- YBe2N2Cl [No. 187]: RPBE effective mass of electrons 1.08 mₑ
- ZrGeSi2O8 [No. 6]: mBJ effective mass of electrons 0.87 mₑ
- GeSn2ZnO4 [Imm2], at 3 GPa: DFT (LDA) effective mass of electrons 0.33 mₑ
- PbCd2SSe2 [No. 119]: DFT-PBE effective mass of electrons 0.27 mₑ
- CaMg2SrH8 [No. 164]: optB88-vdW effective mass of electrons 0.67 mₑ
- WMgCd2O6 [No. 87], at the lattice parameters of Sr2MgWO6: LDA+U effective mass of electrons 0.31 mₑ
- cubic BaTiO3 [Pm-3m], +2% biaxial strain in the (111) plane: DFT (LDA) effective mass of electrons 0.56 mₑ; vs experimental value: unstrained BaTiO3 (P4mm): electron mass = 6.5 m_e
- Zn2CaO3 [No. 5]: DFT-PBEsol effective mass of electrons 0.30 mₑ